We ran r²SCAN on CY₂ electride [R-3m] and found that its formation energy from the elements is -0.47 eV atom⁻¹.